* ilmenite NiTiO3 in R-3, Mo substituting for Ti, 1 in 8: HSE06 (remark: not the ground state; doubtful: it includes the strain energy of another functional's geometry) ΔE_sub 4.54 eV
* Y2IrSi in C2, Au substituting for Ir, 1 in 7: r²SCAN ΔE_sub 0.24 eV
* zirconium titanium selenide ZrTiSe₄ in No. 10, substitutional Mg on the Ti site, 1 out of 4: r²SCAN (remark: doubtful: it includes the strain energy of another functional's geometry) ΔE_sub 2.16 eV
* Ti4GaGe7 in C2, Pb substituting for Ge (site 1 of 5), 1 in 28: SOGGA (remark: doubtful: it includes the strain energy of another functional's geometry) ΔE_sub 1.71 eV
* Ge1 S2 in No. 137, substitutional Te on the S site, 1 out of 16: HSE06+D3(BJ) ΔE_sub 1.11 eV
* C11b Cr₂Al in No. 139, substitutional Cu on the Cr site, 1 out of 18: OFR2 (remark: doubtful: it includes the strain energy of another functional's geometry) ΔE_sub 0.43 eV
* silver copper indium telluride Ag₃CuIn₄Te₈ in No. 81, substitutional Ge on the In site (site 2 of 3), 1 out of 8: HSE06 (remark: doubtful: it includes the strain energy of another functional's geometry) ΔE_sub 1.70 eV
* S2 Se4 Sn2 Ta1 in No. 156, substitutional N on the S site (next to 3 Ta), 1 out of 8: PET-OMat-S (machine-learned potential) (remark: doubtful: it includes the strain energy of another functional's geometry) ΔE_sub 0.37 eV